Calculated properties

Formula  Space group  Functional  Magnetic moment per atom [μB per atom]
Ni1 Pt3 Sc2 Si4  P-4m2  r²SCAN  0.00
Mn2AuSe4  C2/m  r²SCAN  1.00
Cl4 Cu1 Li2  C2/m  r²SCAN  0.00
Co9 Hf1 Sc2  R-3m  r²SCAN  0.99
Fe1 Nb2 Si3  P6_3/mmc  r²SCAN  0.00
La4CoBi2  I4/mmm  r2SCAN+rVV10  0.04
F8 H2 Li1 Pt1  P-1  r2SCAN+rVV10  0.08
Ba2Mg2Zn  C2/c  r²SCAN  0.06